Computed values

| Crystal | Symmetry | System | Theory | Remark | Emission bandwidth at 0 K for hole capture by a center of charge 0 [eV] |
|---|---|---|---|---|---|
| monoclinic HfO2 | P21/c | Lu on Hf's site next to a vacancy of O, on the O site with 3 Hf neighbours at a mean 2.08 Å, net spin 0 μB at charge +1 and 1 μB at charge 0, in a metastable form at charge 0 | HISS | the host also self-traps holes; such values missed their lab check | 0.53 |